Computed values

According to r2SCAN, a neutral Sc vacancy in Sc2IrCu (P4/mmm) (32-atom cell, from the pure elements) has an energy of formation of 3.3 eV.

According to PET-OMAD-S (machine-learned potential), the point defect Ag_{Ti} in anti-CdI2-type dititanium monoxide (P-3m1) (sublattice concentration 1/18) has a substitution energy of 2.3 eV.

At the GAM level, the point defect Al_{Ge} in PdPtMgGe (F-43m) (sublattice concentration 1/8) shows a density of states within about 0.4 eV of the Fermi energy of 0.432 states/eV per atom.

According to HSE06, the point defect W_{Sc} (13-fold site) in RuHfSc4 (P4/mmm) (sublattice concentration 1/16) has a density of states within about 0.4 eV of the Fermi energy of 0.660 states/eV per atom.

At the r2SCAN level, the neutral point defect V_{Au} (site 2 of 3) in SnGa3Au4Ca2 (P-4m2) (supercell size: 30 atoms) shows a density of states within about 0.4 eV of the Fermi energy of 0.398 states/eV per atom.

According to LDA, Al2Ag2La (P4/nmm) has a density of states within about 0.4 eV of the Fermi energy of 0.637 states/eV per atom.

According to PBEsol, GaPdU (P-62m) has a density of states within about 0.2 eV of the Fermi energy of 1.822 states/eV per atom, a spin polarisation of the electronic states near the Fermi level of 69.32 % and a maximum atom-resolved spin moment of 1.822 Bohr magnetons.

At the HSE06 level, RuMoGe (P-6m2) shows a calculated E_gap of 0.0 eV.

According to LDA, ordered InSbTe0.5S2.5 (Cm) has an enthalpy of formation of -0.4 eV per atom.

According to AM05, Sn substituting for Ga in NbCr4Ga (F-43m) (1 in 4) has a substitution energy of 0.2 eV.

According to PET-MAD-S 1.6 (machine-learned potential), Zn3Ti9C2N (P-3m1) has an average volume per atom of 14 Å3/atom.

At the HSE06 level, SrBa3As (R-3m) shows a density of states within about 0.4 eV of the Fermi energy of 0.874 states/eV per atom.